{"compound": "the reaction Al(N(CH3)2)Cl2* → AlCl2* + N(CH3)2* on Al/Ru-terminated RuAl(110)", "method": "rev-vdW-DF2", "Al-N distance in the transition state (breaking bond) [Å]": 2.38, "magnitude of the transition state's imaginary frequency (rigid slab) [cm-1]": 101, "net Bader charge on the adsorbate in the transition state [e]": -0.15, "zero-point correction to the forward barrier [eV]": 0.06}
{"compound": "reaction Al(N(CH3)2)3* → Al(N(CH3)2)2* + N(CH3)2* on Al-terminated θ-CuAl2(001) precovered with 2.2 dmap per nm²", "system": "1.83 nm² cell, dmap: 1-dimethylamino-2-propoxide", "method": "rev-vdW-DF2", "remark": "the surface itself rearranges; the layer rearranges into a higher form than its reference, and a lower one may exist", "Al-N distance in the transition state (breaking bond) [Å]": 3.11, "magnitude of the transition state's imaginary frequency (rigid slab) [cm-1]": 70, "net Bader charge on the adsorbate in the transition state [e]": -1.32, "zero-point correction to the forward barrier [eV]": -0.03}